DFT results

- VH4O2Cl2 (C2/m, no. 12): DD-r2SCANH (remark: not the ground state) computed E_gap 5.56 eV
- Sr3In2P4 (Pnnm, no. 58), Tl dopant on an In site, with 25% thallium: HSE06 unit cell dimension a 6.912 Å, b 16.34 Å, c lattice constant 4.314 Å, mean distance between the dopant and its 4 nearest neighbours 2.658 Å, lattice volume change on a per-atom basis 0.296 %
- YBiO3 (C2/c, no. 15), Sn dopant on a Bi site, site fraction 1/8: SOGGA (remark: doubtful: it includes the strain energy of another functional's geometry) energy of substitution 0.38 eV
- Pb2GeO4 (Pmc21, no. 26): r2SCAN reciprocal of the direction-averaged inverse hole effective mass 1.063 m_e, excess enthalpy over a mechanical mixture of P42/mbc Pb3O4 and P42/mbc Ge3O4 113.3 meV per atom
- SnGe5 (P1): PBEsol density of states within about 0.4 eV of the Fermi energy 0.061 states/eV per atom
- Sn2As2Te5 (P-3m1, no. 164), P dopant on an As site, with 25% phosphorus: HSE06 computed maximum gap around the Fermi energy 0.238 eV, computed gap between the highest occupied and lowest unoccupied levels 0.238 eV
- Ag2AlBSe4 (I-4, no. 82): HSE06 computed lowest direct band-gap energy E_dir 2.466 eV
- La2CuZn4Al3 (P-4m2, no. 115), neutral Zn vacancy (site 3 of 3), 30 atoms per supercell, pure elements as reference: HSE06 (remark: doubtful: it includes the strain energy of another functional's geometry) formation energy E_f 1.16 eV
- Ag3Sn4(001) slab (C2/m, no. 12), 5.5 Å thick film: r2SCAN+SOC work function φ 4.37 eV
- Zn2MnPN4 (Fmm2, no. 42), In dopant on a Zn site, site fraction 1/8: LDA computed maximum gap around the Fermi energy 0.204 eV, computed gap between the highest occupied and lowest unoccupied levels 0.000 eV
- CaCu2S2(11-20) slab (P-3m1, no. 164), 11.5 Å thick film: PBEsol surface energy 0.68 J m-2
- In3Al3P4As2 (P3m1, no. 156), Si dopant on a P site (site 4 of 4), site fraction 1/12: r2SCAN unit cell dimension a 4.062 Å, c lattice constant 20.13 Å, mean distance between the dopant and its 4 nearest neighbours 2.502 Å, lattice volume change on a per-atom basis 0.459 %
- Nb2CoAl3 (P63/mmc): optB86b-vdW (remark: doubtful: it includes the strain energy of another functional's geometry) enthalpy of formation -0.46 eV per atom
- MnHgC4N4S4 (P1, no. 1), neutral antisite C on the N sublattice, 28 atoms per supercell, pure elements as reference: r2SCAN+rVV10 (remark: doubtful: it includes the strain energy of another functional's geometry) formation energy E_f 3.37 eV
- ZrGe (Pnma), (110) surface, 5.1 Å film: BEEF-vdW (remark: doubtful: it includes the strain energy of another functional's geometry) surface energy 1.44 J m-2
- Ta3NbN4O4 (C2, no. 5): PBEsol bulk modulus K 210 GPa
- ordered In0.75Al0.25As(11-20) slab (P3m1, no. 156), 10.5 Å thick film: PBEsol CBM depth below vacuum 4.08 eV
- PbGe2Br6 (R-3m), neutral Ge vacancy, 36-atom cell: r2SCAN+rVV10 (remark: doubtful) total magnetic moment per cell 2 μB
- LaPd2Au (Pmma), Hf substituting for La, 1 in 8: r2SCAN+D3(BJ) density of states within about 0.4 eV of the Fermi energy 0.382 states/eV per atom
- RbKMoCl4Br2 (C2, no. 5): r2SCAN largest on-site spin moment 1.502 μB
- Hf3SnSe6Te2 (Cm): rVV10 mean atomic volume 27.9 Å3/atom
- RuRh7 (Fm-3m, no. 225): BLYP density of states within about 0.4 eV of the Fermi energy 1.349 states/eV per atom
- ZrPtSe2Te2 (P-3m1, no. 164), neutral Pt vacancy, 24 atoms per supercell, pure elements as reference: rVV10 formation energy E_f 2.46 eV
- BiTeS(001) slab (C2/m, no. 12), 22.5 Å thick film: vdW-DF3-opt2 IP 4.62 eV